Task: estimate the r²SCAN result for Ti3Co5 in Im-3m.
Answer: net spin moment 0.6 Bohr magnetons per atom

Task: estimate the r²SCAN result for the (21-30) Ca3Si4 surface in P6_3/m.
Answer: surface energy per unit area 1.0 J/m2